{"compound": "OH/H-terminated Si(100)-(2×1) (one of each per dimer, all OH on the same side of the dimer row)", "system": "surface Si atom (bonded to O and 2 Si, and to O of the adsorbate; 1.4 Å below the adsorbate-free surface's top heavy atom) beside reacted MeSO3H (split into CH4O2S (with no bond to the surface) and O (on Si)), θ = 0.85 nm⁻²", "method": "r²SCAN+rVV10", "remark": "other products may be lower", "bond length Si-O [Å]": 1.65, "shortest bond length Si-Si [Å]": 2.35, "longest bond length Si-Si [Å]": 2.37, "bond length Si-O (to the adsorbate) [Å]": 1.65}
{"compound": "cyclo[C(CH3)(SiH)CHCHCHCH] adsorbed on Sc/Si-terminated ScSi(010) (axes c < a < b)", "method": "r²SCAN+rVV10//rev-vdW-DF2", "remark": "the same calculation in rev-vdW-DF2 missed its lab check; the program warned about an electronic state", "formation energy (against CH4(g), SiH4(g) and H2(g)) [eV]": 5.91}